{"formula": "CuLu3O6", "sg": "P-1", "xc": "r2SCAN", "net spin moment [μ_B/atom]": 0.00}
{"formula": "C10H16ClNO", "sg": "P2_1", "xc": "r²SCAN+rVV10", "E_hull [meV per atom]": 128, "cohesion energy [eV/atom]": 4.50, "density ρ [g/cm^3]": 1.29}
{"formula": "Hf2ZnNa2Se6", "sg": "C2/m", "xc": "r²SCAN+rVV10", "Vzz at the Na nucleus [×10²¹ V/m²]": -0.24, "quadrupole asymmetry parameter for sodium": 0.46, "absolute value of eQV_zz/h at the sodium nucleus [MHz]": 0.605, "highest ν_NQR(Na) [MHz]": 0.313, "Vzz at the Zn nucleus [×10²¹ V/m²]": -2.60, "quadrupole asymmetry parameter for zinc": 0.13}
{"formula": "Cr2VB4", "sg": "Immm", "xc": "r2SCAN", "bulk elastic modulus [GPa]": 224}
{"formula": "TaTi2ScN4", "sg": "P2/m", "xc": "HSE06", "calculated band gap in the presence of spin-orbit coupling [eV]": 0.00}
{"formula": "CdAg2SiSe3S", "sg": "Cm", "xc": "r²SCAN+rVV10", "conduction-band effective mass [m0]": 0.16}
{"formula": "Tc2SeS3", "sg": "P-1", "xc": "r²SCAN+rVV10 shifted to the HSE06 gap", "calculated blueshift of the absorption onset from the bandgap [eV]": 0.11, "absorption threshold for vertical transitions at α = 10 μm⁻¹ [eV]": 1.96, "direct optical absorption coefficient α at λ = 589 nm [per μm]": 23, "η_max of an ideal 0.5 μm thick solar cell (direct transitions only) [%]": 29.7}
{"formula": "Ni2PtSi", "sg": "P4/mmm", "xc": "r2SCAN", "free-carrier plasma energy without interband screening [eV]": 2.52, "minimum unscreened plasma energy over polarizations [eV]": 2.43, "lowest-energy plasmon [eV]": 18.79, "plasmonic quality factor −ε1/ε2 at 633 nm": 0.21, "solar-weighted absorptance of an optically thick sample [%]": 38, "T_lum (film thickness 10 nm) [%]": 14}
{"formula": "Sc4MgAu5", "sg": "P4/mmm", "xc": "r2SCAN", "400–700 nm absorption cross section per volume of a sphere in water in the small-particle limit [μm²/μm³]": 28, "700–1350 nm absorption cross section per volume of a sphere in water in the small-particle limit [μm²/μm³]": 6.6}
{"formula": "C14H26MgO20S2", "sg": "P-1", "xc": "r²SCAN+rVV10", "conduction-band effective mass [m0]": 22.00}
{"formula": "Co3Tb2Ge5", "sg": "Ibam", "xc": "r2SCAN", "remark": "metallic, and in good metals electrons carry most of the heat", "Pugh's ratio B/G": 3.35, "longitudinal acoustic velocity [km/s]": 4.43, "speed of sound (transverse waves) [km/s]": 2.05, "average elastic wave velocity vm [km/s]": 2.31, "Debye temperature (ΘD) [K]": 272, "κ_min [W/mK]": 0.74}
{"formula": "Sn3Ru2CoSc3", "sg": "P-62m", "xc": "r2SCAN", "400–700 nm absorption cross section per volume of a sphere in water in the small-particle limit [μm²/μm³]": 11, "700–1350 nm absorption cross section per volume of a sphere in water in the small-particle limit [μm²/μm³]": 5.5}
{"formula": "FeCu2Se4", "sg": "Imma", "xc": "r2SCAN", "Bader volume averaged over Cu sites [Å^3]": 13.4, "Bader volume averaged over Fe sites [Å^3]": 10.5, "Bader volume averaged over Se sites [Å^3]": 25.2}
{"formula": "BiRh2Hf2Sb", "sg": "Pm", "xc": "r2SCAN", "energy separation between the two highest valence bands [eV]": 0.00}
{"formula": "AlCuSrS3", "sg": "P2_1/m", "xc": "r2SCAN", "Vzz at the Sr nucleus [×10²¹ V/m²]": -3.05, "quadrupole asymmetry parameter for strontium": 0.51, "absolute value of eQV_zz/h at the strontium nucleus [MHz]": 22.5, "highest ν_NQR(Sr) [MHz]": 3.67, "Vzz at the Cu nucleus [×10²¹ V/m²]": -1.19, "quadrupole asymmetry parameter for copper": 0.84}
{"formula": "RaCr(AsO4)2", "sg": "C2/m", "xc": "HSE06", "calculated minimum vertical gap between the valence and conduction bands [eV]": 2.44, "calculated band gap in the presence of spin-orbit coupling [eV]": 2.41}